Calculated properties

We ran r²SCAN on Ga-site-doped GaSb (F-43m) with 2.7×10²⁰ Be atoms per cm³ (1.56% of that sublattice) (periodic array of neutral dopants, at the undoped r2SCAN+rVV10 lattice, no spin-orbit coupling) (remark: not checked against measurements) and found that its Fermi level below the valence band edge (undoped host with as many holes in jellium) is 0.163 eV.